Relaxed structures from a DFT study of an In vacancy near the interface of Al2O3 on cation-terminated In0.5Ga0.5As(001)

They can include metastable forms and reference structures, such as a clean host or a free molecule. Learned potentials proposed many of the starting structures, and made any amorphous part.

A periodic cell (Al58As48Ga28H2In27O98, net moment 1 μB), relaxed in r2SCAN:
261
Lattice="11.849 0 0 0 11.7451 0 0.4268 0.5867 31.418" pbc="T T T"
In 6.533 5.624 0.024
In 0.5 0.123 0.072
Ga 9.108 3.129 0.094
O 7.883 10.59 0.151
Ga 2.678 3.319 0.255
In 11.438 6.626 0.298
In 6.147 0.069 0.475
Ga 2.929 9.174 0.879
Ga 8.976 9.272 0.874
As 4.394 4.75 1.532
As 7.678 1.812 1.674
As 10.294 4.685 1.657
As 7.535 7.461 1.767
As 1.698 1.69 1.852
As 1.546 7.512 1.893
As 10.565 10.789 1.88
As 4.434 10.638 2.045
In 5.957 3.281 3.08
In 11.884 3.18 3.196
Ga 8.89 6.013 3.213
Ga 3.113 6.089 3.209
Ga 9.114 0.416 3.253
In 5.996 8.952 3.311
Ga 3.043 0.405 3.425
In 0.096 9.201 3.382
As 1.702 4.64 4.65
As 10.369 7.493 4.63
As 7.673 10.563 4.633
As 4.544 1.798 4.744
As 7.562 4.596 4.718
As 10.427 1.736 4.837
As 4.333 7.59 4.768
As 1.748 10.612 4.897
Ga 8.703 8.737 5.851
Ga 3.071 3.207 6.132
In 6.095 0.244 6.218
Ga 8.981 3.155 6.193
In 0.171 6.138 6.205
In 5.956 6.071 6.166
Ga 3.022 9.038 6.307
As 0.255 11.757 6.469
As 1.71 1.659 7.582
As 10.35 4.667 7.612
As 7.575 7.58 7.647
As 7.769 1.601 7.71
As 4.367 4.648 7.68
As 4.439 10.551 7.658
As 1.489 7.786 7.758
In 11.505 9.753 8.797
Ga 3.068 0.253 9.143
In 11.907 3.14 9.077
In 6.09 3.16 9.084
Ga 2.964 6.204 9.082
Ga 9.064 6.177 9.099
In 6.012 9.102 9.142
Ga 9.239 11.761 9.151
As 10.412 7.76 10.431
As 1.644 4.686 10.514
As 7.645 4.721 10.527
As 1.594 10.552 10.493
As 10.356 1.708 10.617
As 4.429 1.77 10.557
As 4.405 7.577 10.554
As 7.629 10.525 10.607
Ga 2.964 9.049 11.925
In 6.051 0.319 12.027
Ga 3.038 3.258 11.981
Ga 8.999 3.263 12.01
In 11.916 6.218 11.972
Ga 8.973 9.002 12.012
In 11.984 0.279 12.102
In 6.049 6.152 12.057
As 4.369 10.517 13.323
As 7.64 1.831 13.48
As 1.683 1.859 13.495
As 4.418 4.673 13.476
As 10.372 4.708 13.506
As 1.652 7.649 13.516
As 10.316 10.491 13.476
As 7.652 7.589 13.573
Ga 3.083 0.288 14.744
Ga 9.004 0.3 14.873
Ga 3.052 6.145 14.913
In 5.981 9.162 14.865
In 5.975 3.208 15.001
In 11.805 9.008 15.047
In 11.933 3.27 15.078
Ga 9.018 6.084 15.06
As 1.61 10.718 16.196
As 4.508 1.483 16.329
As 7.462 10.781 16.288
As 4.5 7.587 16.361
As 10.375 1.616 16.468
As 7.648 4.557 16.523
As 1.778 4.737 16.481
As 10.385 7.455 16.676
Ga 2.904 9.076 17.399
Ga 8.761 9.13 17.483
Ga 3.079 2.929 17.617
In 6.416 6.464 17.782
In 0.426 0.512 17.998
Ga 8.885 2.834 17.993
O 1.537 8.023 18.15
In 6.099 0.408 18.274
In 0.501 6.21 18.302
O 7.385 8.18 18.382
O 1.632 2.143 18.574
O 7.869 1.506 18.921
O 4.35 3.348 18.935
H 9.657 3.714 19.012
O 2.835 10.04 19.084
O 8.767 10.18 19.111
O 3.39 6.039 19.506
O 4.354 0.718 19.597
Al 1.379 9.008 19.586
O 5.75 10.267 19.671
O 0.751 4.64 19.759
Al 4.6 4.855 19.778
O 6.09 5.849 19.782
Al 7.242 9.313 19.753
O 11.529 9.356 19.841
O 11.679 11.784 19.934
Al 1.178 2.972 20.064
Al 10.215 10.656 20.117
Al 4.065 10.804 20.14
O 11.815 6.975 20.469
Al 4.403 2.263 20.568
Al 8.045 1.489 20.742
O 11.498 2.516 20.823
O 6.306 2.219 20.894
O 2.293 8.336 20.947
Al 3.128 6.829 20.992
O 9.608 0.505 21.111
O 2.628 2.944 21.083
Al 0.491 5.528 21.245
O 7.227 8.225 21.192
Al 11.037 8.357 21.336
O 4.784 4.041 21.367
Al 6.23 6.728 21.352
O 9.618 9.557 21.407
O 8.601 3.11 21.499
Al 11.46 0.853 21.618
O 3.225 10.633 21.799
Al 10.33 3.298 21.945
Al 6.744 3.704 21.904
O 7.379 11.941 21.919
O 2.157 5.675 21.99
O 4.583 6.943 21.983
O 4.337 1.217 22.17
O 10.995 4.923 22.233
O 1.281 0.935 22.383
Al 3.103 4.09 22.431
O 6.962 5.454 22.354
O 9.929 7.407 22.473
Al 8.526 8.567 22.493
O 0.37 9.06 22.526
Al 2.188 9.261 22.47
Al 6.018 1.103 22.605
Al 9.015 11.503 22.802
Al 2.908 12.122 22.814
O 10.899 11.452 23.023
O 11.043 2.337 23.259
O 6.556 2.71 23.356
Al 10.314 6.041 23.489
O 1.64 3.755 23.607
O 2.914 8.109 23.635
O 4.193 4.759 23.694
O 8.584 9.976 23.67
Al 1.069 2.069 23.789
Al 3.84 6.568 23.798
O 7.636 7.699 23.833
Al 11.837 10.234 23.818
O 8.87 1.173 23.954
Al 7.306 5.998 24.042
O 1.821 10.339 24.072
O 8.984 5.185 24.24
O 6.2 0.472 24.378
O 2.83 1.293 24.358
O 11.785 6.367 24.446
Al 7.364 1.788 24.599
Al 1.215 5.112 24.73
O 5.312 6.817 24.733
Al 10.343 1.686 24.904
Al 8.206 8.948 25.097
Al 2.432 8.987 25.1
O 12.123 1.452 25.235
Al 5.068 4.659 25.242
O 6.829 4.794 25.249
O 11.05 9.563 25.24
O 2.663 5.945 25.254
O 6.384 9.553 25.396
O 9.502 7.571 25.56
Al 8.565 4.149 25.714
Al 11.433 7.774 25.709
O 10.266 3.362 25.793
Al 3.725 1.466 25.882
Al 5.426 8.165 25.892
Al 6.109 11.236 25.855
O 4.656 3.032 25.968
O 7.857 2.526 26.069
O 1.274 8.32 26.22
O 3.758 8.759 26.222
O 9.779 0.504 26.285
O 1.064 4.306 26.314
O 4.604 11.809 26.545
O 8.618 9.705 26.699
Al 10.313 10.51 26.702
Al 0.772 1.05 26.842
O 4.56 5.365 26.909
Al 2.648 5.109 27.022
O 2.426 1.491 27.127
Al 11.448 3.669 27.098
O 11.167 6.575 27.064
Al 9.402 6.657 27.063
O 6.593 7.48 27.089
O 12.127 11.176 27.069
O 6.977 12.052 27.217
O 8.746 5.049 27.259
Al 8.487 1.284 27.376
Al 2.629 8.098 27.603
Al 4.885 3.666 27.739
O 11.584 2.07 27.878
O 1.946 6.455 27.989
Al 7.65 8.845 28.038
Al 5.621 6.337 28.133
O 3.131 3.812 28.215
O 10.844 9.456 28.221
O 4.189 7.564 28.422
Al 5.443 12.104 28.362
O 4.943 2.093 28.475
O 8.814 2.672 28.54
O 6.289 4.62 28.483
Al 12.136 6.213 28.462
O 8.885 7.468 28.475
O 6.073 9.716 28.454
Al 0.391 10.412 28.624
Al 8.033 4.224 28.724
O 11.774 4.5 28.696
O 1.987 9.524 28.7
Al 3.11 1.955 28.761
O 9.261 12.057 28.839
Al 10.601 1.398 29.237
O 3.737 11.901 29.155
Al 5.215 8.567 29.444
Al 10.009 8.479 29.47
O 8.455 9.508 29.525
O 11.465 7.196 29.697
O 11.785 11.766 29.732
O 6.208 7.116 29.755
Al 3.05 10.473 29.776
Al 8.095 11.165 29.804
O 6.536 12.029 29.849
O 1.748 2.134 29.927
Al 0.661 3.539 30.027
O 8.341 4.75 30.442
O 10.916 2.671 30.573
O 4.2 9.378 30.607
H 4.146 3.256 30.707
O 1.508 4.654 31.078
O 10.453 8.806 31.2
O 2.164 10.783 31.263

A periodic cell (Al58As48Ga28H2In27O98, net moment 1 μB), relaxed in r2SCAN:
261
Lattice="11.849 0 0 0 11.7451 0 0.4268 0.5867 31.418" pbc="T T T"
Ga 9.107 3.181 0.045
In 6.548 5.681 0.015
In 0.474 0.143 0.093
O 7.848 10.623 0.163
Ga 2.677 3.28 0.306
In 11.467 6.804 0.289
In 6.039 0.052 0.435
Ga 2.915 9.207 0.893
Ga 8.99 9.36 0.901
As 7.562 1.848 1.504
As 4.379 4.801 1.507
As 10.328 4.807 1.535
As 7.567 7.498 1.763
As 1.641 1.678 1.926
As 1.518 7.613 1.977
As 10.535 10.908 1.976
As 4.401 10.653 2.078
In 5.931 3.289 3.009
In 11.873 3.352 3.103
Ga 8.832 0.469 3.167
Ga 3.096 6.104 3.206
Ga 9.012 6.117 3.182
In 6.032 8.988 3.308
Ga 2.991 0.366 3.514
In 0.097 9.339 3.534
As 9.691 2.447 4.473
As 7.869 4.372 4.546
As 7.67 10.553 4.642
As 4.534 1.835 4.706
As 1.726 4.62 4.664
As 4.421 7.539 4.743
As 10.336 7.613 4.698
As 1.696 10.744 5.095
In 6.061 0.243 6.125
In 0.15 6.153 6.108
Ga 3.03 3.105 6.193
In 6.053 6.054 6.233
Ga 9.086 9.158 6.215
Ga 3.093 9.08 6.262
Ga 9.008 3.152 6.667
As 1.612 1.446 7.36
As 10.531 10.778 7.363
As 4.413 4.591 7.634
As 7.696 7.57 7.586
As 10.478 4.714 7.746
As 1.694 7.601 7.665
As 4.521 10.513 7.666
As 7.561 1.609 7.807
Ga 3.041 0.253 9.008
In 0.186 2.982 9.017
In 11.855 9.186 8.961
Ga 3.061 6.107 9.082
Ga 9.037 6.161 9.147
In 6.061 8.988 9.113
Ga 9.095 11.827 9.068
In 5.989 3.18 9.192
As 1.698 4.594 10.495
As 1.683 10.517 10.498
As 10.368 1.647 10.552
As 4.387 1.673 10.572
As 7.655 4.676 10.565
As 4.441 7.523 10.568
As 10.411 7.627 10.557
As 7.664 10.454 10.573
Ga 3.012 9.016 11.935
In 6.075 0.241 11.994
Ga 3.051 3.184 11.998
Ga 9.033 3.184 11.991
In 11.974 6.088 12.012
Ga 9.002 8.998 12.049
In 6.07 6.113 12.09
In 11.978 11.954 12.051
As 4.41 10.467 13.34
As 1.671 1.787 13.483
As 7.652 1.771 13.459
As 4.433 4.617 13.485
As 10.389 4.618 13.519
As 1.687 7.596 13.51
As 10.348 10.459 13.498
As 7.678 7.558 13.587
Ga 3.098 11.988 14.735
Ga 3.074 6.097 14.919
In 6.003 9.116 14.892
Ga 9.015 12.01 14.874
In 5.998 3.155 14.995
In 11.837 8.951 15.047
In 11.95 3.196 15.094
Ga 9.045 6.035 15.055
As 1.629 10.678 16.193
As 4.509 1.451 16.329
As 7.474 10.754 16.293
As 4.512 7.541 16.376
As 10.381 1.565 16.484
As 7.665 4.518 16.516
As 1.783 4.698 16.477
As 10.397 7.417 16.675
Ga 2.92 9.043 17.406
Ga 8.774 9.104 17.484
Ga 3.083 2.902 17.619
In 6.441 6.428 17.783
In 0.446 0.474 18.004
Ga 8.895 2.806 17.993
O 1.541 8 18.15
In 6.097 0.389 18.275
In 0.512 6.183 18.294
O 7.395 8.155 18.38
O 1.633 2.12 18.58
O 7.862 1.492 18.921
O 4.347 3.337 18.936
H 9.669 3.685 19.01
O 2.833 10.023 19.082
O 8.766 10.164 19.107
O 3.381 6.03 19.506
O 4.352 0.707 19.6
Al 1.372 8.989 19.582
Al 7.241 9.297 19.744
O 5.747 10.254 19.662
O 0.746 4.628 19.759
Al 4.591 4.846 19.777
O 6.085 5.837 19.783
O 11.523 9.345 19.829
O 11.68 11.772 19.94
Al 1.174 2.959 20.065
Al 10.21 10.648 20.114
Al 4.06 10.793 20.14
O 11.817 6.97 20.468
Al 4.398 2.255 20.571
Al 8.038 1.486 20.741
O 11.492 2.509 20.825
O 6.299 2.217 20.892
O 2.288 8.331 20.948
Al 3.122 6.824 20.991
O 9.601 0.499 21.105
O 2.622 2.94 21.086
Al 0.489 5.522 21.242
O 7.223 8.219 21.186
Al 6.222 6.724 21.35
Al 11.033 8.35 21.332
O 4.776 4.037 21.369
O 9.617 9.549 21.403
O 8.595 3.108 21.494
Al 11.454 0.846 21.614
O 3.217 10.633 21.796
Al 10.323 3.295 21.943
Al 6.735 3.703 21.9
O 7.373 11.942 21.92
O 2.151 5.672 21.99
O 4.577 6.945 21.98
O 4.331 1.215 22.172
O 10.989 4.92 22.229
O 1.272 0.936 22.386
Al 3.097 4.089 22.435
O 6.956 5.453 22.351
O 9.922 7.402 22.47
Al 8.521 8.565 22.488
O 0.362 9.061 22.522
Al 2.18 9.262 22.466
Al 6.012 1.105 22.607
Al 9.008 11.508 22.802
Al 2.899 12.122 22.817
O 10.891 11.454 23.017
O 11.032 2.347 23.265
O 6.551 2.713 23.352
Al 10.309 6.037 23.484
O 1.63 3.76 23.611
O 2.902 8.114 23.635
O 4.181 4.766 23.696
O 8.576 9.977 23.662
Al 1.057 2.074 23.788
Al 3.823 6.572 23.798
O 7.623 7.701 23.828
Al 11.829 10.237 23.813
O 8.867 1.175 23.957
Al 7.303 5.999 24.036
O 1.812 10.345 24.067
O 8.976 5.188 24.237
O 6.195 0.478 24.375
O 2.821 1.3 24.358
O 11.771 6.369 24.452
Al 7.359 1.794 24.597
Al 1.205 5.115 24.736
O 5.29 6.822 24.739
Al 10.333 1.705 24.913
Al 2.418 8.993 25.099
Al 8.19 8.956 25.091
O 12.111 1.466 25.237
Al 5.053 4.686 25.25
O 6.817 4.809 25.25
O 11.039 9.576 25.238
O 2.649 5.954 25.257
O 6.367 9.56 25.385
O 9.487 7.586 25.561
Al 8.553 4.165 25.717
Al 11.416 7.784 25.71
O 10.257 3.383 25.806
Al 3.716 1.484 25.882
Al 5.408 8.176 25.89
Al 6.102 11.244 25.851
O 4.639 3.054 25.973
O 7.851 2.541 26.06
O 1.258 8.331 26.22
O 3.741 8.77 26.225
O 9.768 0.526 26.295
O 1.054 4.318 26.325
O 4.595 11.822 26.539
O 8.597 9.725 26.688
Al 10.298 10.529 26.692
Al 0.765 1.071 26.843
O 4.536 5.383 26.918
Al 2.63 5.123 27.037
O 2.419 1.51 27.128
Al 11.437 3.694 27.113
O 11.147 6.592 27.074
Al 9.382 6.685 27.069
O 6.572 7.497 27.091
O 12.121 11.198 27.069
O 6.969 12.068 27.207
O 8.721 5.079 27.255
Al 8.471 1.312 27.383
Al 2.609 8.113 27.605
Al 4.866 3.68 27.747
O 11.577 2.091 27.884
O 1.923 6.473 27.996
Al 7.622 8.874 28.032
Al 5.595 6.361 28.14
O 3.116 3.827 28.235
O 10.818 9.492 28.207
Al 5.424 12.104 28.343
O 4.163 7.581 28.432
O 6.033 9.738 28.428
O 4.929 2.1 28.471
O 8.765 2.708 28.536
O 6.259 4.646 28.494
Al 12.113 6.246 28.479
O 8.868 7.504 28.478
Al 12.224 10.43 28.621
Al 8.003 4.261 28.716
O 11.768 4.528 28.713
O 1.964 9.536 28.709
Al 3.1 1.96 28.767
O 9.251 12.099 28.856
Al 10.616 1.403 29.248
O 3.72 11.908 29.151
Al 5.189 8.597 29.442
Al 9.984 8.534 29.465
O 8.424 9.544 29.517
O 11.45 7.261 29.698
O 11.775 11.775 29.742
O 6.194 7.155 29.752
Al 3.023 10.491 29.785
Al 8.09 11.201 29.815
O 6.512 12.023 29.825
O 1.736 2.128 29.931
Al 0.676 3.554 30.029
O 8.339 4.815 30.415
O 10.916 2.693 30.566
O 4.18 9.402 30.616
H 4.147 3.135 30.811
O 1.545 4.635 31.087
O 10.474 8.945 31.176
O 2.14 10.805 31.273

A periodic cell (Al58As48Ga28H2In27O98, charge +1), relaxed in r2SCAN:
261
Lattice="11.849 0 0 0 11.7451 0 0.4268 0.5867 31.418" pbc="T T T"
In 0.504 0.134 0.038
In 6.543 5.609 0.018
Ga 9.129 3.115 0.101
O 7.876 10.564 0.146
Ga 2.687 3.339 0.217
In 11.469 6.6 0.285
In 6.174 0.062 0.483
Ga 2.941 9.186 0.869
Ga 8.973 9.246 0.854
As 4.414 4.749 1.543
As 7.722 1.795 1.712
As 10.303 4.68 1.668
As 1.737 1.688 1.808
As 7.539 7.441 1.777
As 10.576 10.767 1.84
As 1.569 7.51 1.878
As 4.447 10.642 2.049
In 0.14 3.234 3.132
In 5.978 3.275 3.082
Ga 8.9 6.005 3.225
Ga 3.148 6.12 3.204
Ga 9.145 0.34 3.256
In 6.006 8.951 3.307
In 0.097 9.184 3.34
Ga 3.058 0.423 3.405
As 10.37 7.502 4.622
As 4.542 1.813 4.744
As 7.595 4.565 4.737
As 1.727 4.687 4.651
As 7.681 10.558 4.653
As 10.514 1.764 4.801
As 4.319 7.632 4.785
As 1.666 10.693 4.849
Ga 8.719 8.736 5.868
Ga 3.077 3.24 6.119
In 6.085 0.253 6.207
In 5.958 6.077 6.165
In 0.159 6.158 6.197
As 11.925 0.226 6.287
Ga 9.011 3.143 6.26
Ga 2.958 9.105 6.307
As 1.638 1.724 7.51
As 10.354 4.692 7.628
As 7.561 7.589 7.649
As 4.417 10.57 7.644
As 7.768 1.58 7.721
As 4.355 4.672 7.678
As 1.444 7.825 7.755
In 11.39 9.627 8.938
Ga 2.99 0.248 9.089
In 6.061 3.16 9.084
In 11.896 3.17 9.099
Ga 2.94 6.233 9.085
Ga 9.014 6.161 9.106
In 5.982 9.108 9.136
Ga 9.218 11.778 9.191
As 4.373 1.753 10.511
As 1.641 4.701 10.521
As 7.614 4.704 10.534
As 10.346 7.687 10.506
As 1.555 10.542 10.478
As 10.358 1.71 10.623
As 4.39 7.584 10.556
As 7.612 10.516 10.605
Ga 2.947 9.056 11.926
In 6.015 0.325 12.009
Ga 3.026 3.253 11.977
Ga 8.976 3.253 12.02
In 11.916 6.192 12.024
In 11.975 0.271 12.117
In 6.027 6.149 12.066
Ga 8.934 8.998 12.052
As 4.354 10.518 13.318
As 7.61 1.824 13.472
As 1.672 1.86 13.494
As 4.401 4.665 13.475
As 10.351 4.686 13.521
As 1.643 7.66 13.524
As 10.3 10.488 13.481
As 7.62 7.58 13.591
Ga 3.075 0.293 14.746
Ga 8.983 0.298 14.874
Ga 3.039 6.142 14.919
In 5.959 9.166 14.879
In 5.959 3.208 15.01
In 11.922 3.259 15.098
Ga 9.005 6.078 15.075
In 11.79 9.01 15.064
As 1.603 10.72 16.194
As 4.502 1.477 16.332
As 7.45 10.78 16.292
As 4.487 7.582 16.365
As 10.363 1.602 16.47
As 7.636 4.552 16.527
As 1.769 4.734 16.485
As 10.376 7.449 16.682
Ga 2.897 9.076 17.401
Ga 8.754 9.13 17.487
Ga 3.077 2.925 17.622
In 6.41 6.465 17.788
In 0.424 0.506 18.006
Ga 8.881 2.827 17.999
O 1.527 8.027 18.146
In 6.096 0.406 18.288
In 0.505 6.209 18.316
O 7.376 8.183 18.381
O 1.626 2.142 18.572
O 7.869 1.501 18.924
O 4.351 3.346 18.931
H 9.657 3.717 19.005
O 2.831 10.041 19.08
O 8.765 10.179 19.11
O 3.391 6.038 19.502
O 4.35 0.717 19.594
Al 1.375 9.007 19.588
O 5.75 10.271 19.67
O 0.755 4.638 19.762
Al 4.599 4.852 19.778
O 6.09 5.846 19.782
Al 7.241 9.312 19.759
O 11.525 9.353 19.839
O 11.678 11.782 19.937
Al 1.178 2.968 20.067
Al 10.213 10.654 20.12
Al 4.061 10.802 20.141
O 11.818 6.972 20.467
Al 4.404 2.26 20.572
Al 8.046 1.485 20.748
O 11.497 2.514 20.819
O 6.307 2.215 20.895
O 2.296 8.334 20.944
Al 3.132 6.828 20.991
O 9.608 0.501 21.114
O 2.63 2.941 21.082
Al 0.496 5.526 21.248
O 7.228 8.223 21.193
Al 11.037 8.355 21.337
O 4.786 4.037 21.365
Al 6.234 6.724 21.354
O 9.617 9.555 21.408
O 8.602 3.108 21.498
Al 11.459 0.854 21.624
O 3.225 10.629 21.796
Al 10.331 3.297 21.944
Al 6.747 3.7 21.904
O 7.379 11.937 21.924
O 2.162 5.673 21.99
O 4.587 6.94 21.982
O 4.34 1.211 22.17
O 11 4.92 22.233
O 1.284 0.932 22.383
Al 3.108 4.088 22.431
O 6.967 5.45 22.353
O 9.931 7.404 22.473
Al 8.527 8.565 22.495
O 0.372 9.059 22.523
Al 2.191 9.257 22.469
Al 6.019 1.1 22.61
Al 9.015 11.501 22.807
Al 2.909 12.116 22.815
O 10.899 11.451 23.029
O 11.046 2.33 23.253
O 6.558 2.708 23.357
Al 10.322 6.039 23.488
O 1.644 3.753 23.605
O 2.919 8.106 23.634
O 4.199 4.757 23.692
O 8.588 9.973 23.674
Al 1.075 2.067 23.787
Al 3.847 6.566 23.793
O 7.639 7.695 23.836
Al 11.842 10.232 23.817
O 8.87 1.173 23.959
Al 7.319 5.992 24.039
O 1.827 10.338 24.07
O 8.994 5.18 24.24
O 6.201 0.473 24.385
O 2.835 1.291 24.358
O 11.795 6.367 24.442
Al 7.364 1.79 24.605
Al 1.224 5.111 24.727
O 5.316 6.807 24.738
Al 10.35 1.68 24.898
Al 8.214 8.944 25.1
Al 2.441 8.986 25.099
O 12.128 1.453 25.234
Al 5.077 4.667 25.24
O 6.84 4.792 25.25
O 11.058 9.558 25.24
O 2.674 5.941 25.256
O 6.392 9.551 25.404
O 9.508 7.566 25.559
Al 8.573 4.143 25.711
Al 11.443 7.773 25.705
O 10.27 3.355 25.788
Al 3.732 1.468 25.878
Al 5.435 8.16 25.891
Al 6.111 11.233 25.859
O 4.663 3.036 25.968
O 7.86 2.522 26.082
O 1.285 8.319 26.22
O 3.768 8.759 26.222
O 9.787 0.499 26.284
O 1.07 4.309 26.312
O 4.61 11.814 26.554
O 8.63 9.698 26.705
Al 10.323 10.504 26.701
Al 0.778 1.05 26.839
O 4.574 5.367 26.915
Al 2.659 5.11 27.016
O 2.432 1.493 27.125
Al 11.455 3.667 27.089
Al 9.414 6.649 27.058
O 11.178 6.574 27.059
O 6.603 7.481 27.095
O 12.133 11.175 27.065
O 6.981 12.047 27.225
O 8.764 5.036 27.262
Al 8.495 1.27 27.37
Al 2.64 8.099 27.6
Al 4.898 3.67 27.735
O 11.596 2.073 27.879
O 1.962 6.454 27.988
Al 7.669 8.833 28.042
Al 5.634 6.335 28.134
O 3.14 3.815 28.211
O 10.858 9.45 28.225
Al 12.151 6.211 28.449
O 4.202 7.57 28.425
Al 5.449 12.117 28.364
O 4.952 2.102 28.481
O 8.863 2.658 28.55
O 6.312 4.614 28.485
O 8.9 7.453 28.478
O 6.107 9.717 28.481
Al 0.398 10.418 28.62
Al 8.056 4.21 28.723
O 11.777 4.501 28.69
O 1.995 9.528 28.701
Al 3.119 1.962 28.75
O 9.256 12.041 28.836
Al 10.573 1.42 29.219
O 3.745 11.91 29.158
Al 5.229 8.566 29.45
Al 10.027 8.465 29.468
O 8.478 9.49 29.537
O 11.485 7.186 29.694
O 11.781 11.779 29.721
O 6.214 7.108 29.763
Al 3.059 10.477 29.769
Al 8.085 11.144 29.791
O 1.77 2.152 29.933
O 6.543 12.043 29.859
Al 0.667 3.546 30.014
O 8.352 4.725 30.455
O 10.929 2.672 30.578
O 4.211 9.385 30.608
H 4.183 3.329 30.674
O 1.502 4.669 31.076
O 10.463 8.771 31.209
O 2.173 10.792 31.259
